First-principles data

When the gas-phase reaction SbH2(iPr) → SbH + C3H8 is calculated with r2SCAN-D4//PBE0-D3(BJ) (remark: not checked against measurements), the reaction enthalpy ΔH_r at T = 298 K is 59.5 kJ/mol.
When the gas-phase reaction SiH3(NiPr2) → SiH(NiPr2) + H2 is calculated with PBE0-D3(BJ), the reaction enthalpy ΔH_r at T = 298 K is 154.2 kJ/mol and the reaction entropy change at 298 K, 1 bar is 105 J/(mol K).
When the protolytic cleavage of a ligand from Zn(C2H5)2 by CH3CH(CH3)OH yielding Zn(CH3CH(CH3)O)(C2H5) and C2H6 in the gas phase is calculated with r2SCAN-D4//ωB97X-D3(BJ), the enthalpy change of the reaction at 298 K is -84.7 kJ/mol.
We ran r2SCAN-D4//ωB97X-D3(BJ) on the gas-phase silylation Ir(acac)(CO)2 + SiH4 → Ir(SiH3)(CO)2 + Hacac (Hacac: acetylacetone (enol), acac: acetylacetonate) (remark: not checked against measurements) and found that its enthalpy change of the reaction at 298 K is 134.0 kJ/mol.
We ran ωB97M-V//PBE0-D3(BJ) on the gas-phase reaction AlHMe2 + NH3 → AlMe2(NH2) + H2 (remark: not checked against measurements) and found that its reaction enthalpy ΔH_r at T = 298 K is -88.0 kJ/mol, its free energy change ΔG for the reaction at 298 K, 1 bar is -78 kJ/mol, its free energy change ΔG for the reaction at 500 K, 1 bar is -72 kJ/mol and its free energy change ΔG for the reaction at 700 K, 1 bar is -68 kJ/mol.
We ran optB88-vdW//PBE0-D3(BJ) on the gas-phase reaction AlH2(CH3O) → AlH2 + CH3O (remark: not checked against measurements) and found that its reaction enthalpy Δ_rH at T = 298 K is 458.9 kJ/mol.
We ran PW6B95-D3(BJ)//ωB97X-D3(BJ) on the gas-phase reaction HN(CH3)2 + SiH(OSiH3)3 → H2 + Si(OSiH3)3(N(CH3)2) (second reactant: a molecular model of a hydride; surface modeled: silica) (remark: not checked against measurements) and found that its enthalpy change of the reaction at 298 K is -64.3 kJ/mol.
When the gas-phase reaction cyclo[C(CHCH2)CHCHCHCHCH] → cyclo[C(CHCH)CHCHCHCHCH] + H is calculated with rev-vdW-DF2//PBE0-D3(BJ) (remark: not checked against measurements), the reaction enthalpy Δ_rH at T = 298 K is 458.3 kJ/mol.
When the gas-phase reaction Al(CH3)3 + Si(OH)(OSiH3)3 → Al(CH3)2(OH) + Si(CH3)(OSiH3)3 (second reactant: a molecular model of a lone silanol; surface modeled: silica) is calculated with CCSD(T)//ωB97X-D3(BJ) (remark: not checked against measurements), the enthalpy change of the reaction at 298 K is -38.9 kJ/mol.
When the gas-phase formation of BCl2CH2CH3 and Zn(C2H5)Cl from BCl3 and Zn(C2H5)2 via ligand exchange is calculated with ωB97M-V//ωB97X-D3(BJ) (remark: not checked against measurements), the enthalpy change of the reaction at 298 K is -114.2 kJ/mol, the Gibbs free energy of reaction at 100 °C and 1 bar is -116.2 kJ/mol, the Gibbs free energy of reaction at 200 °C and 1 bar is -116.8 kJ/mol, the Gibbs free energy of reaction at 300 °C and 1 bar is -117.3 kJ/mol and the Gibbs free energy of reaction at 400 °C and 1 bar is -117.8 kJ/mol.
We ran CCSD(T)//ωB97X-D3(BJ) on the gas-phase formation of RhHF5 and SiH3SiH2F from RhF6 and Si2H6 via ligand exchange (remark: not checked against measurements; a large T1 diagnostic; a species has a lower, rearranged form) and found that its enthalpy change of the reaction at 298 K is -162.5 kJ/mol.
We ran ωB97M-V//PBE0-D3(BJ) on the gas-phase reaction AlMe2(OtBu) → AlMe2(OH) + Me2C=CH2 (remark: not checked against measurements) and found that its reaction enthalpy ΔH_r at T = 298 K is 58.7 kJ/mol, its free energy change ΔG for the reaction at 298 K, 1 bar is 5 kJ/mol, its free energy change ΔG for the reaction at 500 K, 1 bar is -33 kJ/mol and its free energy change ΔG for the reaction at 700 K, 1 bar is -72 kJ/mol.
We ran PBE0-D3(BJ) on the gas-phase reaction SiCl3(NEt2) → SiCl3(NHEt) + C2H4 (remark: not checked against measurements) and found that its reaction enthalpy ΔH_r at T = 298 K is 87.8 kJ/mol and its reaction entropy change at 298 K, 1 bar is 172 J/(mol K).
When the gas-phase reaction Ir(acac)(CO)2 → Ir(acac)(CO) + CO (acac: acetylacetonate) is calculated with ωB97M-V//PBE0-D3(BJ) in PySCF (remark: not checked against measurements), the reaction enthalpy Δ_rH at T = 298 K is 267.6 kJ/mol.
We ran r2SCAN-D4//ωB97X-D3(BJ) on the gas-phase formation of SnCl3I and AlClI2 from SnCl4 and AlI3 via ligand exchange (remark: not checked against measurements) and found that its enthalpy change of the reaction at 298 K is -33.6 kJ/mol.
We ran CCSD(T)//ωB97X-D3(BJ) on the gas-phase protolysis Al(CH3)2Cl + HCOOH → Al(HCOO)(CH3)Cl + CH4 and found that its enthalpy change of the reaction at 298 K is -206.9 kJ/mol.